Computed values

hydroxylated monoclinic HfO2(-111), with 2.3 terminal OH, 2.3 bridging OH and 2.3 H2O per nm², reaction O-H* + SiH2(NEt2)2 → O-SiH2(NEt2)* + HNEt2 (first ligand exchange), 1.31 nm² cell; ωB97M-V//r²SCAN+rVV10 (remark: not checked against measurements; other bonds change too); net reaction energy including product desorption, from separated reactants to separated products: -0.42 eV; product-complex energy relative to the separated reactants (products adsorbed, not yet desorbed): -0.88 eV; product desorption energy: 0.46 eV
wurtzite gallium nitride, F_N–S_N center, ground-state configuration in each charge state; HSE (remark: the pair may not be bound; not checked against measurements); lowest of the three principal elastic dipole components, charge +3, Fermi level pinned to the VBM (positive = lattice dilation): 19.4 eV; median eigenvalue of Pij for q = +3 and EF = Ev (positive = lattice expansion): 29.1 eV; largest principal elastic dipole component, q = +3, Fermi level referenced to and set at the VBM (positive sign for lattice dilation): 29.3 eV
reaction TaCp(NH)(CO)2* → TaCp(CO)2* + NH* on N-terminated ε-TaN(10-11); harmonic transition-state theory on r²SCAN+rVV10//rev-vdW-DF2 (remark: the same calculation in rev-vdW-DF2 missed its lab check on barriers; a pose with a barely broken bond is lower; the barrier may be far too high, as the path may not begin at the reactant's lowest pose; only an estimate, as no saddle converged); log₁₀(k_−1/s⁻¹), reverse step, per site with θ = 1 for each reacting adsorbate, T = 300 °C: 4.9
missing O atom with S added, near the boundary of amorphous HfO2 on amorphous InGa3Zn2O8, 0.2 angstroms inside the HfO2 (amorphous) from interface 1; HSE (remark: one site in one model; the passivant doesn't stay bonded at the defect; this method missed its lab check); isotropic S-33 hyperfine coupling constant of the atom with the largest spin density, charge state +5: 19.5 MHz
regular Al–O bond near the interface of orthorhombic-phase HfO2(100) on amorphous Al2O3, 1.1 Å into the amorphous Al2O3 from interface 1, total charge 0, reaction: Al-O + H2 → Al-H + H-O; HISS (remark: one path at one site in one model; an end point may not be fully relaxed; may include a change elsewhere in the stack; not checked against measurements); energy of the initial state with respect to the neutral site plus free H2: 2.00 eV; energy of the final state with respect to the neutral site plus free H2: 2.19 eV
amorphous In-Ga-Zn oxide (In:Ga:Zn = 3:2:1), O atom (neighbours Ga at 1.81 Å (which has 4 O), Ga at 1.88 Å (5 O), In at 2.10 Å (6 O); 3.44 Å from the defect) at an O vacancy (charge 0; the missing O was bonded to 3 In and 1 Ga; nearest metals In at 1.9 Å, In at 2.1 Å, In at 2.4 Å, Ga at 2.4 Å and Ga at 3.7 Å), 1 eV broadening, energy scale calibrated to ZnO's measured peak; r²SCAN with a full core hole (remark: not checked against measurements; a learned potential made the glass; it may ionize in a larger cell); oxygen K-edge photoabsorption cross section at peak 1 of 4: 0.87 Mb; O K-edge absorption cross section at the 2nd of 4 peaks: 0.83 Mb; maximum cross-section of the 3rd of 4 peaks in the O K-edge absorption spectrum: 0.95 Mb; O K-edge XAS intensity at the top of peak 4 of 4 (as a cross section): 0.35 Mb
reaction Al(N(CH3)2)3* → Al(N(CH3)2)2* + N(CH3)2* on Al-terminated θ-CuAl2(001) precovered with 8.2 Cl per nm², simulation cell of 1.83 nm² in the surface plane; harmonic transition-state theory on RPBE//rev-vdW-DF2 (remark: the surface itself rearranges; the layer rearranges into a higher form than its reference, and a lower one may exist; getting through the layer probably has a higher barrier; only an estimate, as no saddle converged; may be too fast, as any rise to the separated fragments isn't counted); log₁₀ of the reaction probability per gas-surface collision at 300 °C, without blocking by the layer: -40.8
Mo(CH2CHCH2)Cp(CO)2 adsorbed on Mo(111); r²SCAN+rVV10//rev-vdW-DF2 (remark: the same calculation in rev-vdW-DF2 missed its lab check; some starts fell apart, so it may be short-lived); surface binding energy of the adsorbate, Eb (negative if bound): -5.50 eV; E_f (vs. Mo(s), CH4(g), H2O(g), H2(g)): 8.60 eV
cubic diamond (carbon), S_C–S_C center, charge -1, spin 1/2, about Cs symmetry, nucleus: C with 3 C at 1.52 to 1.55 Å and 1 S at 2.10 Å, 2.1 Å from the atom with the most spin; HSE; smallest-magnitude principal value of the ¹³C hyperfine tensor: 72.5 MHz; middle principal component of the carbon-13 HFC tensor (ordered by magnitude): 72.8 MHz; largest-magnitude principal component of the carbon-13 HFC tensor: 112 MHz; part of the ¹³C hyperfine constant a_iso due to core-electron spin polarization: -14.5 MHz
heavily doped InAs (F-43m) with 3.12% substitution of As by Sn ([Sn] = 5.6×10²⁰ cm⁻³), ordered neutral dopants, lattice constants fixed at pristine r2SCAN+rVV10 values; r²SCAN (remark: the same calculation in HSE06 missed its lab check); spin-orbit-induced change in the Drude effective mass of the dopant-free host with the same number of holes in rigid bands: 24 %
cubic ruthenium (space group Fm-3m, no. 225), pure shear stress on the (111) plane in the [1-10] direction; r²SCAN (remark: past the first instability in r2SCAN); d_min(Ru–Ru) at peak stress (neighbor pairs of the unstrained lattice): 2.55 angstrom; maximum Ru-Ru distance at maximum stress among pairs that are neighbors at zero strain: 2.96 angstrom
monoclinic zirconia, Mg_Zr–N_O center, ground-state configuration in each charge state; r²SCAN (remark: not checked against measurements); lowest of the three principal elastic dipole components, charge +1, Fermi level pinned to the VBM (positive = lattice dilation): -2.7 eV; median eigenvalue of Pij for q = +1 and EF = Ev (positive = lattice expansion): 3.7 eV; largest principal elastic dipole component, q = +1, Fermi level referenced to and set at the VBM (positive sign for lattice dilation): 8.9 eV
the gas-phase oxidative addition Rh(CH2CHCH2)(CO)2 + N2H4 → Rh(CH2CHCH2)(NH2)2(CO)2; ωB97M-V//ωB97X-D3(BJ) (remark: this method missed its lab check on transition metals' reaction enthalpies; a species has a lower, rearranged form); enthalpy change from reactants to products at 298 K: 39.3 kJ mol⁻¹; reaction free energy ΔG at 100 °C and 1 bar: 100.7 kJ mol⁻¹; reaction free energy ΔG at 200 °C and 1 bar: 116.7 kJ mol⁻¹; reaction free energy ΔG at 300 °C and 1 bar: 132.2 kJ mol⁻¹; reaction free energy ΔG at 400 °C and 1 bar: 147.4 kJ mol⁻¹
a regular Ge-Ge bond with added F near the interface of nitrided GeO2 on Ge(001), 1.1 Å into the Ge from interface 2; HISS (remark: one site in one model; not checked against measurements); binding energy with respect to atomic F (positive = exothermic binding), q = 0 → 0: 2.59 eV; dissociation energy to release a free F atom with the Fermi level at the VBM of Ge (positive if bound): 3.58 eV; energy gained on binding a free fluorine atom when the Fermi level lies at germanium mid-gap: 3.11 eV
O vacancy with added 2 H near the interface of SiO2 on the polar faces of 4H-SiC, depth 0.7 Å from interface 2 into amorphous SiO2, 4H-SiC C face (000-1); HSE (remark: one site in one model; not checked against measurements); binding energy (positive if bound) relative to 2 separate atoms of interstitial H 7.0 Å into the 4H-SiC (Fermi level at the VBM of 4H-SiC): 3.12 eV; binding energy (positive if bound) relative to 2 separate atoms of interstitial H 7.0 Å into the 4H-SiC (Fermi level at mid-gap of 4H-SiC): 6.25 eV; binding energy (positive if bound) relative to 2 separate atoms of interstitial H 7.0 Å into the 4H-SiC (Fermi level at the CBM of 4H-SiC): 4.02 eV
Co(Me-amd)2/H2O thermal ALD of Co on Co(0001), doses: 10 Pa for 2 s then 100 Pa for 10 s, with 5 s purges, Me-amd: N,N'-dimethylacetamidinate; a mean-field microkinetic model on rev-vdW-DF2 (worse than guessing on published processes) (remark: this model missed its lab check; may miss an oxide, with no Hubbard U; the model has no sink for the precursor's carbon, so any that stays limits growth; saturation is unsure, as dense layers rebuild the surface; self-limited growth); net Co loading per cycle at T = 300 °C: 2.0 atoms/nm²; net Co loading per cycle at T = 400 °C: 4.7 atoms/nm²
cubic cadmium telluride, point defect V_Cd, spin state with total moment 0 μB for defect charge 0 and 1 μB for defect charge -1; r²SCAN (remark: the spin is unsure; one charge is never the lowest (negative U)); mass-weighted structural difference ΔQ = (Σ mi ΔR_i²)^½ between charge states 0 and -1: 18.66 amu^½ Å; ΔR_max between charge states 0 and -1: 0.77 angstrom
α-cristobalite SiO2(101) with 4.9 single silanols per nm², band of the O-H stretch of weakly hydrogen-bonded OH bonded to Hf and Si (one mode per cell) at the reacting site after the step O-HfCl3* + iPrOH → O-HfCl2(OiPr)* + HCl (earlier: HfCl4 binds at O-H and loses Cl as HCl), 1.6 nm² cell; rev-vdW-DF2 (remark: not checked against measurements; the product may have lower forms); IR intensity per cell from the dynamic dipole normal to the surface: 1.4 km/mol
amorphous indium gallium oxide with an atomic In:Ga ratio of 1:5, O atom (bonded to 3 Ga; 2.94 Å from the defect) at an O vacancy (charge +2; the missing O was bonded to 2 Ga; nearest metals Ga at 2.7 Å, Ga at 2.7 Å, Ga at 2.9 Å, Ga at 2.9 Å and Ga at 3.4 Å); HSE06 on r²SCAN geometries (remark: such values missed their lab check; a learned potential made the glass; includes a lasting rearrangement of the glass); ¹⁷O quadrupole coupling C_Q (eQV_zz/h): 5.85 MHz
orthorhombic nickel monosilicide (space group Pnma, no. 62), osmium diffusing by the vacancy mechanism, Ni sublattice, paired with V_Ni, lattice parameters b < a < c; PBEsol on r²SCAN geometries (remark: not checked against measurements); binding energy of the solute–vacancy pair (positive values mean binding): 0.14 eV
(100)-(2×1) Si0.5Ge0.5 with one Cl on each dimer atom, etch step (*Ge)(*Si)SiCl2 + Cl(g) → (*Ge)SiCl3 + *Si• (Cl• breaking the Si-Si back bond; once the site has reacted with 1 Cl2), lateral cell area of 1.22 nm²; RPBE//r²SCAN+rVV10 (remark: not checked against measurements; includes the strain of a crowded layer; one random arrangement of the alloy; the path was followed in a higher electronic state; without the halogen atom's spin-orbit coupling); reaction energy with the separated reactants as the zero of energy: -1.81 eV
Y-doped, O-deficient tetragonal ZrO2 (P42/nmc) with Y on 12.5% of cation sites and compensating vacancies on 3.12% of O sites, epitaxially strained to the (001) plane of the polar phase at -2% biaxial strain, in its own lowest-energy orientation, single Zr28Y4O62 SQS; GGA-PBEsol (remark: the same calculation in r2SCAN+rVV10 missed its lab check); average low-frequency dielectric constant at constant strain: 34.8; out-of-plane static k value at fixed strain (4-fold axis perpendicular to the film plane): 26.1; smallest principal component of the clamped static dielectric tensor: 26.1; ε2^S (static, ε1^S ≤ ε2^S ≤ ε3^S, principal values): 36.7; largest principal low-frequency dielectric constant, clamped (fixed strain): 41.7
initial complex formed between ScCl2F and HF in the gas phase before protolytic cleavage to ScClF2 and HCl, singlet state; PW6B95-D3(BJ)//ωB97X-D3(BJ) (remark: not checked against measurements); enthalpy relative to the separated reactants at 298 K: -73.1 kJ mol⁻¹
reaction ZrCp2Cl2* → Zr(cyclo[CCHCHCHCH])CpCl2* + H* on Si-terminated ZrSi2(021) (axes c < a < b); harmonic transition-state theory on RPBE//rev-vdW-DF2 (remark: the barrier may be far too high, as the path may not begin at the reactant's lowest pose; the reactant is unbound in this method, so this means little); log10(kf/s⁻¹) at 200 °C: 0.9; log10(kf/s⁻¹) at 300 °C: 2.9; log10(kf/s⁻¹) at 400 °C: 4.3